DFT results

reduced-density amorphous InGaZnO₄ (ρ = 5.53 g cm⁻³), O atom (bonded to 2 In and 2 Zn at 1.96 to 2.25 Å), defect-free quenched configuration #6
functional: HSE06 on r²SCAN geometries
remark: such values missed their lab check; a learned potential made the glass; the sign means little, as η is near 1
quadrupole coupling C_Q of ¹⁷O: 2.03 MHz